Simulation summary

At the PBEsol ΔSCF on r2SCAN+rVV10 geometries level, a surface Al atom (bonded to 6 Ru and 4 Al, and to Al of the adsorbate; 0.1 Å below the adsorbate-free surface's top heavy atom) beside intact adsorbed AlMeCl2 on pristine RuAl (110) facet (1.00 nm⁻² coverage) (remark: its lab check passed, but had no case like this; its calibration, in a metal, may not carry over; at best metastable, as a reacted form is lower) shows a core-level Al 2p3/2 binding energy (from the Fermi level, calibrated to one measured line) of 71.84 eV.
At the r2SCAN ΔSCF on r2SCAN+rVV10 geometries level, a surface Al atom (bonded to 4 O; 2.4 Å below the adsorbate-free surface's top heavy atom) beside reacted SiCl4 (split into Cl2Si (on O) and 2 × Cl (on Al)) on clean amorphous Al2O3 (0.90 nm⁻² coverage) (remark: its lab check passed, but had no case like this; one small patch, and a learned potential made the glass; its calibration, in a metal, may not carry over; other products may be lower) shows a core-level Al 2p3/2 binding energy (from the vacuum level of the adsorbate-free surface, calibrated to one measured line) of 80.64 eV.
At the PBEsol ΔSCF on r2SCAN+rVV10 geometries level, a surface Al atom (bonded to 3 N, and to Cl of the adsorbate; level with the adsorbate-free surface's top heavy atom; Al-N 1.78 to 1.90 Å, Al-adsorbate Cl 2.36 Å; one of 2 alike) beside intact adsorbed HfCl4 on pristine AlN (10-10) facet (1.08 nm⁻² coverage) (remark: its lab check passed, but had no case like this; its calibration, in a metal, may not carry over) shows a core-level Al 2p3/2 binding energy (from the vacuum level of the adsorbate-free surface, calibrated to one measured line) of 78.00 eV.
According to r2SCAN ΔSCF on r2SCAN+rVV10 geometries, a surface Al atom (bonded to 6 Ni and 4 Al, and to C of the adsorbate; level with the adsorbate-free surface's top heavy atom) beside intact adsorbed CH2 on bare NiAl(110) (coverage 1.08 per nm²) (remark: its lab check passed, but had no case like this; its calibration, in a metal, may not carry over) has a core-level Al 2p3/2 binding energy (from the Fermi level, calibrated to one measured line) of 72.76 eV.
According to PBEsol ΔSCF on r2SCAN+rVV10 geometries, an Al atom (bonded to 3 Cl, and to 2 O of the surface) of intact adsorbed AlCl3 on clean amorphous InGaZnO4 (0.86 nm⁻² coverage) (remark: its lab check passed, but had no case like this; one small patch, and a learned potential made the glass; its calibration, in a metal, may not carry over) has a core-level Al 2p3/2 binding energy (from the vacuum level of the adsorbate-free surface, calibrated to one measured line) of 80.41 eV.
At the HSE06 ΔSCF on r2SCAN+rVV10 geometries level, an Al atom (bonded to 3 Cl, and to 3 O of the surface) of intact adsorbed AlCl3 on hydroxylated MgO(111) (13.1 bridging OH/nm²) (1.09 nm⁻² coverage) (remark: its lab check passed, but had no case like this; its calibration, in a metal, may not carry over) shows a core-level Al 2p3/2 binding energy (from the vacuum level of the adsorbate-free surface, calibrated to one measured line) of 77.15 eV.
At the PBEsol ΔSCF on r2SCAN+rVV10 geometries level, an Al atom (in AlCl2; bonded to 2 Cl, and to 3 N of the surface) of the adsorbed product of the step N-H* + AlCl3 → N-AlCl2* + HCl on β-Si3N4(0001) with 6.0 NH2 and 6.0 NH per nm² (coverage 0.67 per nm²) (remark: its lab check passed, but had no case like this; its calibration, in a metal, may not carry over; the product may have lower forms) shows a core-level Al 2p3/2 binding energy (from the vacuum level of the adsorbate-free surface, calibrated to one measured line) of 78.15 eV.
At the r2SCAN ΔSCF on r2SCAN+rVV10 geometries level, an Al atom (bonded to 3 C, and to N of the surface) of intact adsorbed AlMe3 on distorted, bare (100) slab of cubic TaN (0.65 nm⁻² coverage) (remark: its lab check passed, but had no case like this; the thin slab distorts; the surface is metastable, as it has a lower form; the slab is probably too thin, so it may be 0.4 eV off; its calibration, in a metal, may not carry over) shows a core-level Al 2p3/2 binding energy (from the Fermi level, calibrated to one measured line) of 73.90 eV.
According to HSE06 ΔSCF on r2SCAN+rVV10 geometries, an Al atom (in C2H6Al; bonded to 2 C, and to 2 O of the surface) of reacted AlHMe2 (split into C2H6Al (on O) and H (on Si)) on amorphous SiO2 surface at a coverage of 4.1 OH per nm² (0.69 nm⁻² coverage) (remark: its lab check passed, but had no case like this; one small patch, and a learned potential made the glass; the surface is metastable, as it has a lower form; its calibration, in a metal, may not carry over; other products may be lower) has a core-level Al 2p3/2 binding energy (from the vacuum level of the adsorbate-free surface, calibrated to one measured line) of 79.13 eV.
According to PBEsol ΔSCF on r2SCAN+rVV10 geometries, an Al atom (bonded to O and 2 C, and to 3 Ru of the surface) of intact adsorbed AlMe2(OiPr) on bare Ru(0001) (coverage 0.99 per nm²) (remark: its lab check passed, but had no case like this; its calibration, in a metal, may not carry over; at best metastable, as a reacted form is lower) has a core-level Al 2p3/2 binding energy (from the Fermi level, calibrated to one measured line) of 72.77 eV.
According to RPBE ΔSCF on r2SCAN+rVV10 geometries, an Al atom (bonded to Cl) of gaseous aluminium monochloride (AlCl) (in the isolated-molecule limit) (remark: its lab check passed, but lacked some of these elements; its calibration, in a metal, may not carry over) has a core-level Al 2p3/2 binding energy (from the vacuum level, calibrated to one measured line) of 81.82 eV.
According to RPBE ΔSCF on r2SCAN+rVV10 geometries, a surface Al atom (bonded to 7 Al, and to O of the adsorbate; 0.3 Å above the adsorbate-free surface's top heavy atom) beside intact adsorbed MoO2Cl2 on clean Al(111) (0.91 nm⁻² coverage) (remark: its lab check passed, but had no case like this; partly dissociated, with a bond stretched by over 18%; at best metastable, as a reacted form is lower) has a core-level Al 2p3/2 binding energy (from the Fermi level, calibrated to one measured line) of 72.78 eV and a core-level Al 2p3/2 binding-energy shift (relative to the substrate's own line) of 0.13 eV.
At the PBEsol ΔSCF on r2SCAN+rVV10 geometries level, an Al atom (in AlCl; bonded to Cl, and to 4 W of the surface) of reacted AlCl3 (split into AlCl (on W) and 2 × Cl (on W)) on clean W(110) (0.88 nm⁻² coverage) (remark: its lab check passed, but had no case like this; its calibration, in a metal, may not carry over; other products may be lower) shows a core-level Al 2p3/2 binding energy (from the Fermi level, calibrated to one measured line) of 72.56 eV.
According to HSE06 ΔSCF on r2SCAN+rVV10 geometries, an Al atom (in C5H13AlO; bonded to O and 2 C, and to Ge of the surface) of reacted AlMe2(OiPr) (inserted into a surface Ge-Si bond) on H/Si0.5Ge0.5(100)-(2×1) with two H per dimer, one on each atom (0.82 nm⁻² coverage) (remark: its lab check passed, but had no case like this; one random arrangement of the alloy; its calibration, in a metal, may not carry over; other products may be lower) has a core-level Al 2p3/2 binding energy (from the vacuum level of the adsorbate-free surface, calibrated to one measured line) of 77.44 eV.
At the r2SCAN ΔSCF on r2SCAN+rVV10 geometries level, an Al atom (bonded to C and 2 Cl, and to Si of the surface) of intact adsorbed AlMeCl2 on bare Si(100) slab with p(2×2) dimer buckling (0.85 nm⁻² coverage) (remark: its lab check passed, but had no case like this; its calibration, in a metal, may not carry over; at best metastable, as a reacted form is lower) shows a core-level Al 2p3/2 binding energy (from the vacuum level of the adsorbate-free surface, calibrated to one measured line) of 79.39 eV.